{"formula": "diamond cubic silicon", "case": "Ge–C defect pair (Ge(Si)–C(i)), net spin 1 μB at charge +1 and 0 μB at charge 0", "xc": "HISS", "generalised configuration coordinate offset ΔQ between the +1 and 0 charge states [amu^½ Å]": 0.94, "maximum ionic displacement between the +1 and 0 charge states [Å]": 0.08}